Computed values

Task: estimate the LDA result for C1 In1 [Fm3̄m, no. 225].
Answer: elastic constant C44 60.44 GPa, Poisson's ratio (Hill average) 0.306, longitudinal speed of sound in a polycrystal 5.552 km/s, transverse speed of sound in a polycrystal 2.937 km/s and elastic Debye temperature 412.7 K